| Crystal | Space group | Functional | Result |
|---|---|---|---|
| Y6C2AsS3 | C2/m | DFT-r2SCAN | unscreened free-electron (Drude) plasma energy 3.22 eV; lowest unscreened intraband plasma energy over electric-field directions 2.89 eV; lowest plasmon energy 1.09 eV; extent of the optically clear region above the plasmon energy 0.27 eV; solar absorptance at zero transmittance 68 %; light transmittance τ_v of a 10 nm layer 53 % |
| Ba2LuUO6 | Fm-3m | r2SCAN+U shifted to the HSE06 gap | energy at which direct absorption first reaches 10 per micrometre 5.56 eV; α at 589 nm (direct transitions only) 0.00 per μm; limiting efficiency of a 0.5-micrometre-thick solar cell based on the direct absorption spectrum 0.0 % |
| ScTi3C2S2 | P3m1 | DFT-r2SCAN | mean atomic volume 13 Å³/atom |
| SrPd4Sb2 | P42/mnm | DFT-r2SCAN | ΔE_f -0.7 eV atom⁻¹ |